Computed values

| Crystal | Symmetry | Case | Theory | Remark | Result |
|---|---|---|---|---|---|
| grain boundary diffusion of Ti along the Σ3(112)[1-10] symmetric tilt boundary of fcc Al | - | - | DFT (r2SCAN) | this method missed its lab check | energy of the segregated solute minus that at its most stable site in bulk Al -0.19 eV |
| HfO2 (polar orthorhombic Pca2₁) doped with Be on 3.12% of the cation sublattice and charge-balanced by vacancies on 1.56% of O sites | - | in-plane cell vectors of the polar phase's (111) plane scaled by -2% biaxial strain, own orientation of lowest energy, one special quasi-random Hf31BeO63 cell | r2SCAN+rVV10 | - | effective coordination number of beryllium 3.0; average length of bonds to Be 1.565 Å; effective coordination number of hafnium 6.7; average length of bonds to Hf 2.112 Å; effective coordination number of oxygen 3.3; average length of bonds to O 2.087 Å |
| Br-doped In2O3 (Ia-3, 4.17% of O sites substituted, 1.9×10²¹ cm⁻³) | - | neutral dopants in a periodic supercell, undoped r2SCAN lattice parameters | DFT (r2SCAN) | the same calculation in HSE06 missed its lab check | spin–orbit coupling (SOC) correction to the optical mass for rigid-band filling of the pure host to the same electron density 0.0 % |
| free-standing (010) slab of polar orthorhombic (Pca21) Hf0.5Zr0.5O2 with 6 cation layers | - | polar axis c, Hf and Zr in alternate planes, 2×1 cell, bare, doped with 2 La for Hf and 1 O vacancy per 53 Å² cell, dopants in the outermost cation layer | one-shot HSE06 on r2SCAN+rVV10 orbitals and geometries | the same calculation in r2SCAN+rVV10 missed its lab check; includes a lasting rearrangement of the host; the doped film is only metastable with the dopants in the middle | segregation energy relative to the film center (negative if favorable) -0.590 eV per La |
| α-cristobalite SiO2(101) with 4.9 single silanols per nm² | - | etch step (*O)3Si(SH) + HF(g) + H2O(g) → (*O)3SiF + H2O(g) + H2S(g) (HF replacing SH, with H2O as the proton's relay), 1.63 nm² cell | HSE06-D3(BJ)//r2SCAN+rVV10 with a CCSD(T) cluster correction | not checked against measurements | combined adsorption energy E_ads of both molecules in the pre-reaction complex (negative if favourable) -1.19 eV |
| otherwise hydrogen-saturated 2×1 silicon (001) surface | - | band of the symmetric Ge-H stretch of GeH3 bonded to Ge (one mode per cell) at the reacting site after the step Ge2H6(g) → Ge2H5* + H* (at the two atoms of one dimer (bare Si and bare Ge)), cell area 2.4 nm² | r2SCAN+rVV10 | the product may have lower forms | harmonic frequency 2122 cm⁻¹; anharmonic wavenumber estimated from a Morse potential 2044 cm⁻¹; harmonic band position after H → D exchange 1504 cm⁻¹ |
| Ga7AlAs8 | F-43m | Cu on Al's site, an ordered alloy | hybrid DFT (HSE06) | this charge state isn't settled | nearest-neighbour distance d_NN of Cu (neighbour: As), charge +1 2.34 Å; copper displacement from the lattice site in the +1 charge state 0.01 Å |
| amorphous InGaZnO4 surface carrying 6.9 × 10¹⁴ OH/cm² | - | band of the O-H stretch of hydrogen-bonded OH bonded to Ga and In (the higher in wavenumber of 2 such; one mode per cell) at the reacting site after the step O-H* + WF6 → O-WF5* + HF, cell area 1.2 nm² | r2SCAN+rVV10 | not checked against measurements; one small patch, and a learned potential made the glass; the product may have lower forms | infrared band strength per cell for out-of-plane polarisation 10 km/mol |
| bimolecular gas-phase exchange SiCl(CH3)3 + GeH4 → SiHCl(CH3)2 + GeH3CH3 | - | - | transition-state theory with Eckart tunneling on r2SCAN-D4//ωB97X-D3(BJ) | not checked against measurements | log₁₀[k_∞(100 °C)/(cm³ molec⁻¹ s⁻¹)] -57.2; log₁₀[k_∞(200 °C)/(cm³ molec⁻¹ s⁻¹)] -48.0; log₁₀[k_∞(300 °C)/(cm³ molec⁻¹ s⁻¹)] -42.0; log₁₀[k_∞(400 °C)/(cm³ molec⁻¹ s⁻¹)] -37.8 |
| a single Os adatom on Pd(111) | - | - | transition-state theory on RPBE with PBEsol's prefactor | the same calculation in r2SCAN+rVV10 missed its lab check on barriers; functionals disagree on its spin; the slab's magnetism may be an artefact | site-to-site jump frequency per path along the easiest direction at 25 °C 7.1e+10 s⁻¹ |
| amorphous InGaZnO_x (In/Ga/Zn molar ratio 4/1/1) | - | O atom (bonded to 2 In, 1 Ga and 1 Zn; 3.11 Å from the defect) at interstitial H (charge +1; as a hydroxyl; nearest metals Ga at 2.7 Å, Ga at 2.7 Å, In at 2.8 Å, In at 2.8 Å and In at 3.0 Å) | HSE06 on r2SCAN geometries | such values missed their lab check; a learned potential made the glass | nuclear quadrupole coupling constant C_Q of ¹⁷O 2.66 MHz |
| a 4-atom Fe cluster on a free monolayer of MoS2, with one top S in 16 missing | - | unreacted with the surface | r2SCAN+rVV10 | this method missed its lab check; rests on an intact structure that is metastable against reacting with the surface; the flat form isn't level | energy difference between heaped or upright and flat-lying structures (former minus latter) -0.33 eV |
| amorphous InGaZnO_x (In/Ga/Zn molar ratio 3/1/2) | - | O atom (bonded to 3 In and 1 Ga; 3.52 Å from the defect) at interstitial H (charge -1; as H on metal; nearest metals Zn at 1.7 Å, In at 1.9 Å, In at 2.2 Å, In at 2.8 Å and In at 3.2 Å) | DFT (r2SCAN) | not checked against measurements; a learned potential made the glass; usually not the lowest form at this charge; without the cell's charged background, about 0.2 eV higher per unit of positive charge; with the core hole its sign may differ | initial-state chemical shift of the O 1s binding energy from its mean in the defect-free film -0.28 eV; initial-state O 1s core-level shift (CLS) from the same atom's binding energy in the pristine structure -0.01 eV |
| amorphous Ga-Zn-O with Ga:Zn = 1:2 | - | O atom (bonded to 4 Zn; 3.63 Å from the defect) at an O vacancy (charge +2; the missing O was bonded to 1 Ga and 3 Zn; nearest metals Zn at 2.5 Å, Zn at 2.7 Å, Zn at 2.8 Å, Zn at 2.9 Å and Ga at 3.0 Å) | LAK on r2SCAN geometries | such values missed their lab check; a learned potential made the glass; includes a lasting rearrangement of the glass | nuclear quadrupole coupling constant C_Q of ¹⁷O 1.54 MHz |
| hexagonal lanthana | P-3m1 | vacancy on the oxygen sublattice neighboring a strontium-on-lanthanum substitution (V_O–Sr_La), charge 0, spin 1/2, on the O site with 6 La at a mean 2.73 Å, about Cs symmetry, nucleus: La with 6 O at 2.30 to 2.72 Å, with the most spin | DD-PBE0 on HSE06 geometries | the isotropic part lacks core polarization | isotropic hyperfine constant a_iso of ¹³⁹La 141 MHz; axial component T of the ¹³⁹La A-tensor (A∥ = a_iso + 2T) 23.3 MHz |
| bare Pt(111) surface | - | Si atom (in C6H14NSi; bonded to N, and to 3 Pt of the surface) of reacted SiH3(NiPr2) (split into C6H14NSi (on Pt) and 3 × H (on Pt)), adsorbate coverage of 0.94 per nm² | PBEsol ΔSCF on r2SCAN+rVV10 geometries | its lab check passed, but had no case like this; other products may be lower | binding energy of the Si 2p3/2 photoemission line (zero at the Fermi level, calibrated using one measured line) 99.83 eV |
| amorphous In-Zn-O with In:Zn = 1:2 | - | Zn atom (bonded to 4 O; 1.64 Å from the defect) at an O vacancy (charge +2; the missing O was bonded to 1 In and 3 Zn; nearest metals Zn at 1.6 Å, Zn at 2.2 Å, Zn at 2.2 Å, In at 3.2 Å and In at 3.3 Å) | DFT (r2SCAN) | not checked against measurements; a learned potential made the glass; includes a lasting rearrangement of the glass; without the cell's charged background, about 0.2 eV higher per unit of positive charge; with the core hole its sign may differ | initial-state chemical shift of the Zn 1s binding energy from its mean in the defect-free film 0.28 eV; initial-state Zn 1s core-level shift (CLS) from the same atom's binding energy in the pristine structure 0.14 eV |
| luzonite Ga0.75Al0.25As | P-43m | carbon-on-arsenic substitution (C_As), ordered phase of the alloy | DFT (r2SCAN) | - | QTAIM charge of the C atom with the defect in the -1 charge state -1.80 e |
| tungstenite (tungsten disulphide) | P6_3/mmc | nitrogen-on-sulfur substitution neighboring a carbon-on-sulfur substitution (N_S–C_S), 2H polytype, at the measured lattice, charge -1, C3v symmetry, local vibrational mode: the highest of 4, 2-fold degenerate | RPBE | - | harmonic vibrational frequency 738 cm⁻¹ |
| hydroxylated m-HfO2(-111) surface (OH coverage: 2.3 nm⁻² terminal, 2.3 nm⁻² bridging) | - | band of the bend of OH bonded to two Hf (the 4th highest in wavenumber of 4 such; one mode per cell) at the reacting site after the step O-H* + Si(nPr)Cl3 → O-Si(nPr)Cl2* + HCl, cell area 1.3 nm² | rev-vdW-DF2 | such values missed their lab check in r2SCAN+rVV10; the product may have lower forms | harmonic frequency 773 cm⁻¹ |
| Mo/o-HfO2/Mo stack in short circuit ((001)-oriented Pca2_1 film, (110)-oriented metal) | - | 8 cation planes thick, bcc Mo strained to fit the film, abrupt single-domain model, polarization counted from cubic fluorite, with 1/2 O added for each outermost cation at its top interface, polarized away from the top interface, at the interface that the polarization points away from | r2SCAN+rVV10 | not checked against measurements | d_int (last cation plane of the film to first plane of the electrode) 3.03 Å; vertical buckling in the electrode's terminating layer at the interface 0.34 Å; QTAIM charge per unit area on the closer half of the electrode 6.73 e/nm²; average net Bader charge of the outermost O in the film -1.22 e; maximum height of the film's O atoms above its outermost cation plane 1.79 Å |
| cobalt monosilicide | P2_13 | H_i migration, tunneling neglected, 1 bar H2, assuming a dilute solution and no compound formation | r2SCAN+rVV10 + harmonic transition-state theory on rescaled r2SCAN geometries and vibrations | not checked against measurements; one hop wasn't confirmed by a DFT saddle, so a barrier may be higher | log10 P (permeability in atoms/m/s, T = 100 °C) -5.9; log10 P (permeability in atoms/m/s, T = 400 °C) 5.3; log10 P (permeability in atoms/m/s, T = 800 °C) 10.6 |
| amorphous Ru50Ta50 with one Ta atom replaced by P | - | average over sites | DFT (r2SCAN) | not checked against measurements; a learned potential made the glass; only 2 sites gave a value; sites were chosen for an easy hop of the host's atom | E_m (hop into adjacent Ta vacancy) 0.43 eV |
| SiH3 adsorbed on Ir(111) with an Cl precoverage of 7.8 nm⁻² | - | surface cell area 1.03 nm² | rev-vdW-DF2 | a bond is so stretched that an adsorbate may be little more than its pieces; the layer rearranges into a higher form than its reference, and a lower one may exist; an adsorbed state may be short-lived; the search may have missed a lower arrangement of the layer | total net Bader charge summed over the adsorbate atoms 1.20 e; work function shift upon adsorption -0.18 eV; ω_max of the adsorbate (harmonic) 2179 cm⁻¹ |
| SiH on Si-terminated Mo3Si(110) with 4.4 Cl atoms per nm² preadsorbed | - | surface cell area 1.35 nm² | rev-vdW-DF2 | this method missed its lab check on clean surfaces | ΔE_form (ref. SiH4(g) and H2(g)) -0.86 eV |
| amorphous As2Se3 network | - | reaction As-As + HF → As-F + H-As of one molecule with one As-As bond, at one 2.57 Å bond picked for a low product, with the attacked As bonded to 2 Se and 1 As, and the leaving As to 2 Se and 1 As at angles of 97° and 98° to the bond | rev-vdW-DF2 on r2SCAN+rVV10 geometries | the same calculation in r2SCAN+rVV10 missed its lab check on reaction energies; a learned potential made the glass | reaction energy relative to the gas-phase molecule and the pristine glass (negative = exothermic) 0.00 eV |
| parallel bilayer of H-WTe2 on SnS2 sliding from AbC AbA to AbC BcB stacking | - | bottom-up stacking notation, uppercase anions, strained into a commensurate 1×1 cell | optB86b-vdW | not checked against measurements; rough, as the gap is nearly or fully closed; sensitive to the choice of valence shells | interlayer binding energy (in AbC BcB stacking) 23.56 meV/Å²; sliding barrier (out of AbC BcB stacking) 25.90 meV per unit cell; sliding barrier per area (out of AbC BcB stacking) 2.319 meV/Å²; sliding barrier (out of AbC AbA stacking) 15.38 meV per unit cell; peak interlayer shear stress (out of AbC BcB stacking) 525 MPa |
| amorphous InGaZnO_x (In/Ga/Zn molar ratio 5/1/6) | - | O atom (bonded to 1 In, 1 Ga and 2 Zn; 2.13 Å from the defect) at an O vacancy holding two H (charge +2; as one H on metal and a hydroxyl; the missing O was bonded to 4 Zn; nearest metals Zn at 1.9 Å, Zn at 1.9 Å, Zn at 2.0 Å, Zn at 2.0 Å and Ga at 3.6 Å) | HSE06 on r2SCAN geometries | such values missed their lab check; a learned potential made the glass | nuclear quadrupole coupling constant C_Q of ¹⁷O -2.86 MHz |
| amorphous InGaZnO_x (In/Ga/Zn molar ratio 2/1/2) | - | O atom (bonded to 3 In and 1 Ga; to 2 In and 1 Ga without the defect; 3.33 Å from the defect) at an O vacancy (charge 0; the missing O was bonded to 3 In and 1 Zn; nearest metals In at 1.7 Å, Zn at 1.8 Å, In at 2.1 Å, In at 2.6 Å and Zn at 3.5 Å) | DFT (r2SCAN) | such values missed their lab check; a learned potential made the glass | nuclear quadrupole coupling constant C_Q of ¹⁷O -2.19 MHz; quadrupolar asymmetry parameter η_Q 0.62 |
| ordered Mg0.75Cd0.25Te | P-43m | phosphorus-on-magnesium substitution (P_Mg), ordered phase of the alloy | r2SCAN+rVV10 | - | local magnetic moment on the P atom in charge state 0, within its PAW sphere 0.30 μB; local magnetic moment on the P atom in charge state -2, within its PAW sphere 0.29 μB |
| amorphous In-Ga-O with In:Ga = 2:1 | - | O atom (bonded to 3 In and 1 Ga; 2.59 Å from the defect) at an O vacancy (charge 0; the missing O was bonded to 2 In and 2 Ga; nearest metals In at 1.8 Å, Ga at 1.8 Å, In at 2.1 Å, Ga at 2.3 Å and Ga at 3.7 Å) | HSE06 on r2SCAN geometries | such values missed their lab check; a learned potential made the glass | nuclear quadrupole coupling constant C_Q of ¹⁷O 4.15 MHz |
| monoclinic β polymorph of Ga2O3 (C2/m) with Ga-site P doping (site fraction 4.17%, dopant density 1.6×10²¹/cm³) | - | uncharged dopants in a regular array, each next to 4 oxygen atoms, r2SCAN lattice as before doping, mirror-only site symmetry, SOC ignored | HSE06 on r2SCAN geometries | not checked against measurements; another form is close in energy, and other methods may prefer it; one dopant per cell can't show mixed charge states | number of free carriers each dopant contributes to the host bands 0.00 |